1. diamond-cubic germanium [#227], Au interstitial defect, q = +1, defect density 1×10²⁰ cm⁻³, without phonon-carrier scattering: PBEsol (partly with r2SCAN force constants) + T-matrix and Boltzmann transport (remark: the same calculation in r2SCAN missed its lab check on dopants that give free carriers; the host's gap nearly or wholly closes in this functional; rough, as an atom is too loosely held to be harmonic; sensitive to a small gap between the defect's levels) lattice thermal conductivity at 300 K (with only the defect's force-constant change, as if it had no mass) 28.2 W/(m K)
2. sapphire (alumina), Ge substitutional on Al, charge state -1, free-carrier scattering neglected, defect concentration 1 × 10²⁰ cm⁻³, directionally averaged: r2SCAN + T-matrix and Boltzmann transport (remark: this method missed its lab check on dopants that give free carriers; the defect's scattering is probably a little low) lattice thermal conductivity at 300 K (with only the defect's force-constant change) 31.9 W/(m K)